Crystal, Case, Functional, Remark, Energy barrier with respect to the adsorbed state [eV], "Transition-state level, with the zero of energy at the separated reactants [eV]", "Reaction energy before product desorption, relative to the separated reactants [eV]", Reaction energy from the separated reactants to the separated products [eV], net reaction energy with reactants and products at infinite separation and the surface annealed [eV], Desorption energy E_des of the gas-phase product [eV]
bare Ru(0001), "reaction C5H7N2* + H2O → IMe + OH* at a full inhibitor layer of 1,3-dimethylimidazol-2-ylidene (bound by IMe → C5H7N2* + ½ H2; 3.8 per nm²), 1.57 nm² cell", rev-vdW-DF2//r2SCAN+rVV10, r2SCAN+rVV10 missed its lab check on layers' densities and losses, 1.38, 0.93, 0.39, 1.93, 1.29, 1.54